Formula; Symmetry; Method; Remark; Result
ZnPb2MgSe4; P-42m; PBEsol; without LO-TO splitting; maximum zone-center phonon frequency (no LO-TO splitting) 248 1/cm
Sn2FeMn; Fm-3m; PBEsol; without LO-TO splitting; maximum zone-center phonon frequency (no LO-TO splitting) 183 1/cm
antiperovskite Sr3SnO; Pm-3m; HSE06; -; computed energy gap 0.18 eV
AlGaIn3P5; R3m; r²SCAN; -; "a-axis lattice constant 4.049 angstrom; unit-cell parameter c 49.81 angstrom; ρ_calc 4.199 g cm⁻³; mean nearest-neighbor separation 2.449 angstrom"